Calculated properties

* transition state of the gas-phase protolysis Mo(N(CH3)2)4 + (CH3)3CNH2 → Mo((CH3)3CNH)(N(CH3)2)3 + HN(CH3)2, singlet reaction channel: ωB97X-D3(BJ) H-N distance (forming bond) 1.17 Å, H-N Mayer bond order (forming bond) 0.61
* cubic GaP, vacancy–Mg defect pair (VGa–MgGa), lowest-energy structure taken separately for each charge: HSE06 hybrid DFT (remark: the pair may not be bound; not checked against measurements) transition level above valence band (-2/-3) 1.36 eV, pressure coefficient of the transition level's height above the valence band (-2/-3) 47 meV/GPa, pressure coefficient of the transition level's depth below the conduction band (-2/-3) -67 meV/GPa
* amorphous indium-zinc oxide (1:3 In:Zn), Zn atom (bonded to 6 O; to 4 O without the defect; 3.74 Å from the defect) at an O vacancy with one H 3.2 Å away (charge -1; as H on metal; the missing O was bonded to 4 Zn; the metals nearest to the vacant site are Zn at 1.5 Å, Zn at 1.6 Å, Zn at 2.0 Å, Zn at 2.7 Å and Zn at 3.2 Å): r2SCAN meta-GGA (remark: such values missed their lab check; a learned potential made the glass; it may ionize in a larger cell; metals trap two of the electrons, and in HSE06 such forms are almost never as stable as charge +1) quadrupole coupling C_Q of ⁶⁷Zn -4.4 MHz, field-gradient asymmetry η 0.46
* gas-phase oxidative addition Rh(EtCp)(CO) + CH3OH → RhH(CH3O)(EtCp)(CO): r2SCAN-D4//ωB97X-D3(BJ) (remark: the same calculation in ωB97M-V missed its lab check on transition metals' reaction enthalpies) reaction enthalpy at 298 K -91.2 kJ/mol
* amorphous In-Zn oxide (In:Zn = 5:1), In atom (bonded to 6 O; 2.67 Å from the defect) at an O vacancy holding two H (charge +2; as one H on metal and a hydroxyl; the missing O was bonded to 3 In; nearest metals In at 2.0 Å, In at 2.3 Å, In at 2.7 Å, Zn at 2.8 Å and In at 3.5 Å): HSE06 on r2SCAN geometries (remark: such values missed their lab check, which had only other elements; a learned potential made the glass) quadrupole coupling C_Q of ¹¹⁵In -289 MHz
* clean p(2×2)-reconstructed Si0.5Ge0.5(100) surface with asymmetric dimers, surface Si atom (bonded to 3 Ge, and to N of the adsorbate; 0.3 Å below the adsorbate-free surface's top heavy atom) beside intact adsorbed SiMe3(NHSiMe3), areal coverage of 0.82 per square nanometer: PBEsol ΔSCF on r2SCAN+rVV10 geometries (remark: its lab check passed, but had no case like this; one random arrangement of the alloy) core-level Si 2p3/2 binding energy (from the vacuum level of the adsorbate-free surface, calibrated to one measured line) 105.03 eV, core-level Si 2p3/2 binding-energy shift (relative to the substrate's own line) 0.74 eV
* diamond-cubic Ge, C–C defect pair (CGe–CGe), total magnetization (μB): 0 for q = -2, 1 for q = -3, metastable minimum for q = -2: r2SCAN meta-GGA (remark: a lower electronic state was found; the pair isn't bound at some charges; such values missed their lab check) emission width at 0 K (hole capture at charge -3) 0.07 eV
* diamond (C), Sr substitutional (SrC), net charge: +1, unpaired electrons: 3, free-carrier scattering omitted: PBEsol (partly with r2SCAN force constants) + T-matrix and Boltzmann transport (remark: the same calculation in r2SCAN missed its lab check on dopants that give free carriers; leaves out scattering by the defect's spin or reorientation; from a small supercell, whose images affect the defect strongly) threshold defect concentration (lowering the lattice thermal conductivity at 300 K by 10%) 1.1e+18 cm⁻³, threshold defect concentration (lowering the lattice thermal conductivity at 300 K by 50%) 1.5e+19 cm⁻³
* gaseous Sb(SMe)3, name: tris(methanethiolato)antimony: binary-encounter-Bethe (BEB) theory on G0W0 levels//ωB97X-D3(BJ) (remark: not checked against measurements) total electron-impact ionization cross section at 70 eV 27.0 Å², total electron-impact ionization cross section at 100 eV 25.2 Å², total electron-impact ionization cross section at 200 eV 18.8 Å², total electron-impact ionization cross section at 500 eV 10.5 Å², total electron-impact ionization cross section at 1000 eV 6.25 Å²
* SiClOCH3* → CH3O* + SiCl* on the Si-terminated HfSi(210) surface (b < c < a): optB88-vdW//rev-vdW-DF2 (remark: the same calculation in rev-vdW-DF2 missed its lab check) activation barrier from the adsorbed reactant 0.54 eV
* diamond cubic Si, Te–Se defect pair (TeSi–SeSi), charge +1, spin 1/2, about C3v symmetry, nucleus: Si with 4 Si at 2.35 to 2.36 Å, 3.68 Å from the atom with the most spin, mean of 6 alike: DD-PBE0 on HSE06 geometries (remark: probably depends on the cell's size; sensitive to the k-mesh) net spin on the atom (in its Voronoi cell) 0.011 electrons
* aqueous cleavage of the In-O bond of In(OH)2(H2O)-OGa(OH)2(H2O) (a cluster model of an oxide of In, Ga, Zn or Sn, such as IGZO or ITO) by oxalic acid, 3 additional explicit H₂O, etchant at 1 mol L⁻¹, path starting with binding of the new group at the metal center: ωB97M-V/SMD//B3LYP-D4 (remark: this method missed its lab check; includes the metal's uptake of water; the metal may hold too few waters; forms with a further bridge, which can be much lower, were left out) electronic energy of the product complex relative to the separated reactants -148.3 kJ/mol